First-principles data

[PET-OMat-S (machine-learned potential)] GaAl5As5Sb (Pm), neutral As vacancy (site 4 of 5), 48-atom supercell, elemental reference states: formation energy = 3.76 eV
[rMS-RPBEl] Y3PdCu2 (P4/mmm), neutral Cu vacancy, 24-atom supercell, elemental reference states (remark: doubtful: it includes the strain energy of another functional's geometry): formation energy = 1.03 eV
[r2SCAN+rVV10] FeAg3F7 (Cmmm), neutral F vacancy (4-fold site), 33-atom supercell, elemental reference states (remark: not the ground state): formation energy = 2.15 eV
[SOGGA] TiPt2CuAl2 (P2/m), neutral antisite Ti on the Pt sublattice (13-fold site), 36-atom supercell, elemental reference states (remark: doubtful: it includes the strain energy of another functional's geometry): formation energy = 0.67 eV
[PBEsol] Y8AuGe5 (I-4), neutral antisite Au on the Ge sublattice (site 1 of 2), 28-atom supercell, elemental reference states: formation energy = 0.93 eV
[r2SCAN] Mn4ZnGaC2 (P-6m2), neutral C vacancy, 32-atom supercell, elemental reference states: formation energy = 0.81 eV
[HSE06] Hf3ZrO (P1), neutral Zr vacancy (13-fold site), 30-atom supercell, elemental reference states (remark: doubtful: it includes the strain energy of another functional's geometry): formation energy = 3.16 eV
[HSE06] MgHfTi2O7 (C2), neutral Li interstitial, 33-atom supercell, elemental reference states: formation energy = -0.53 eV
[r2SCAN+rVV10] Zr3Ti3NiSb2 (P31m), neutral Ni-on-Sb antisite, 27-atom cell, from the pure elements: formation energy = 2.34 eV
[r2SCAN] Cs2U2O7 (C2/m), neutral O interstitial, 33-atom cell, from the pure elements (remark: doubtful: it includes the strain energy of another functional's geometry): formation energy = 0.93 eV
[r2SCAN+D3(BJ)-ATM] La2Y4Sn3O2 (I4/mmm), neutral Y-on-Sn antisite (8-fold site), 33-atom cell, from the pure elements: formation energy = 6.24 eV
[WC] In2TeS (Pmn21), neutral antisite In on the Te sublattice, 32-atom supercell, elemental reference states (remark: doubtful: it includes the strain energy of another functional's geometry): formation energy = 1.62 eV
[HSE06] In4GaAsSb4 (Imm2), neutral Sb vacancy (site 3 of 4), 30-atom supercell, elemental reference states (remark: doubtful: it includes the strain energy of another functional's geometry): formation energy = 2.68 eV
[r2SCAN+rVV10] Sr2IrCoSi2 (P-4m2), neutral Ar interstitial, 24-atom cell, from the pure elements: formation energy = 1.81 eV
[PET-OMAD-S (machine-learned potential)] CaYPd5Si2 (P4/mmm), neutral Si vacancy, 36-atom supercell, elemental reference states: formation energy = 2.35 eV
[vdW-DF3-opt1] GaAl3P2As2 (P3m1), neutral antisite As on the P sublattice (next to 4 Al), 32-atom supercell, elemental reference states: formation energy = 0.30 eV